Within WC, Pd2Au2Al (space group I4/mmm) is found to have a calculated band gap of 0.0 eV.
Within HSE06, ordered TaRuSi0.5Ge0.5 (space group Pm) is found to have a volume of 15 Å³ per atom.
CsCl-type burnt lime (at a pressure of 6 GPa) was studied in r2SCAN50, where its calculated band gap equals 8.0 eV. Experimentally, CaO (Fm-3m) at ambient pressure has a band gap of 6.9 eV (direct, from optical data).
Pd4Cu3Ga (space group I4/mmm) was studied in PET-MAD-S 1.6 (machine-learned potential), where its energy of formation equals -0.3 eV per atom.
SiO2 (space group I41/amd) (started as anatase) was studied in PBEsol, where its lowest optical phonon at the zone centre (negative if imaginary) equals 336.9 cm⁻¹, its mean electronic relative permittivity equals 3.275, its long-wavelength refractive index (mean over directions) equals 1.810 and its birefringence (extraordinary less ordinary index) equals 0.017. Experiment gives SiO2 (amorphous) an electronic permittivity of 2.13. Experiment gives SiO2 (phase not stated) a size of the birefringence of 0.009. Experiment gives SiO2 (tridymite) a refractive index of 1.47 (at 589 nm).
Within HSE12s, W3Ta2NbAl2 (space group Pm) is found to have a density of states within about 0.2 eV of the Fermi level of 0.717 states/eV per atom.
Cu4Al (space group P213) was studied in PBEsol (remark: doubtful), where its density of states within about 0.4 eV of the Fermi level equals 0.306 states/eV per atom.
Sr2Pd4ZnGe3 (space group P-4m2) was studied in HSE06, where its energy of formation equals -0.8 eV per atom.
Within r2SCAN, ordered Hf0.5Zr0.5CoNiZn (space group P-4m2) is found to have a density of states within about 0.2 eV of the Fermi level of 0.722 states/eV per atom.
Within PBEsol+DMFT, HfFe2Pd9 (space group P4/mmm) (+2% biaxial strain parallel to (110), zero out-of-plane strain) is found to have a largest lasting moment of a d shell in the paramagnet of 3.053 μB and a largest instantaneous moment of a d shell of 3.151 μB.
C3Si7 (space group Cm) was studied in v2-sregTM, where its density of states within about 0.2 eV of the Fermi level equals 0.103 states/eV per atom.
Ca2AuO2Cl (space group R-3m) was studied in HSE06 (remark: doubtful: the k-points may have missed a band edge, or a crossing of bands), where its calculated band gap equals 4.1 eV.
Within vdW-DF-cx, Cr6AlP (space group Pm-3) is found to have a volume of 11 Å³ per atom.
ordered Mo2Si0.5Ge0.5 (space group Pmc21) was studied in BEEF-vdW, where its density of states within about 0.4 eV of the Fermi level equals 0.840 states/eV per atom.
In12C2P3N (space group P1) ((001) biaxial strain, ε = -1.2%) was studied in r2SCAN, where its lattice constant a equals 6.276 Å, its lattice constant b equals 7.352 Å, its lattice constant c equals 8.357 Å, its density equals 6.838 g/cm³, its mean distance to the nearest neighbour equals 2.452 Å and its shortest distance from N to its first shell of neighbours equals 2.348 Å.
Ga4NP2As (space group P3m1) (at a pressure of 7.5 GPa) was studied in HSE06, where its density of states within about 0.2 eV of the Fermi level equals 0.029 states/eV per atom.
TiNbN2 (space group P4/mmm) (+1.6% biaxial strain parallel to (001), zero out-of-plane strain) was studied in PBEsol (remark: doubtful), where its energy relative to the unstrained cell equals 11.69 meV/atom.
Zr2AgAuIn4 (space group Amm2) was studied in r2SCAN, where its energy of formation equals -0.3 eV per atom.
Sn4Se5 (space group I4/m) was studied in revTPSS, where its calculated band gap equals 0.0 eV.
Within PBEsol, chalcopyrite copper thiogallate ((110) biaxial strain, ε = -3.6%) is found to have an energy relative to the unstrained cell of 26.29 meV/atom and a mean in-plane stress, positive in tension of -6.111 GPa.
CF2OS (space group P21/c) was studied in r2SCAN+rVV10 (remark: doubtful), where its hole mass (harmonic mean over directions) equals 3.233 m_e.
FeNi2Ga (space group P4/mmm) (at a pressure of 7.5 GPa) was studied in PBEsol, where its calculated band gap equals 0.0 eV.
Within r2SCAN+SOC, Ti3VSiC2 (space group Cmcm) (lattice fixed to that of HfTi3SiC2) is found to have a density of states within about 0.4 eV of the Fermi level of 0.468 states/eV per atom.
C8H4As2 (space group P21/c) (at a pressure of 1.5 GPa) was studied in LDA, where its density of states within about 0.4 eV of the Fermi level equals 0.039 states/eV per atom.